With CAM-B3LYP, we obtain for CaGaAlS4 [P4/nbm] a calculated E_gap of 6.34 eV.
With PET-MAD-S 1.6 (machine-learned potential), we obtain for Ge7Si3 [Imm2] a formation energy from the elements of 0.01 eV/atom.